According to HSE06+D3(BJ), P_S (site 4 of 5) in ordered ZrSnS2.5Se1.5 (space group P3m1) (sublattice concentration 1/20) (remark: doubtful: it includes the strain energy of another functional's geometry) has a substitution energy E_sub of 3.09 eV.
According to r²SCAN, N_O in Bi2IO4Yb (space group P4/mmm) (sublattice concentration 1/16) (remark: doubtful: two programs disagree under PBEsol) has a substitution energy E_sub of 4.84 eV.
According to PET-OMAD-S (machine-learned potential), Zr_Bi in BiS4Tl2Y (space group P2/m) (sublattice concentration 1/4) has a substitution energy E_sub of -3.18 eV.
According to GGA-PBEsol, Sn_Si in CaIrO3-type magnesium metasilicate (sublattice concentration 1/12) has a substitution energy E_sub of 4.25 eV.